Simulation summary

| Formula | Space group | Case | Theory | Remark | Result |
|---|---|---|---|---|---|
| alpha-lead dioxide | Pbcn, No. 60 | (100) face, 10.1 Å film | PET-OMat-S+D3(BJ) (machine-learned potential) | - | surface energy 1.32 J/m² |
| chalcopyrite copper indium diselenide | - | neutral antisite copper on the indium sublattice, 32-atom cell | GGA-PBE | doubtful: the moment doesn't fit the electron count, so bands are partly filled on this k-mesh | calculated gap between filled and empty levels 0.000 eV |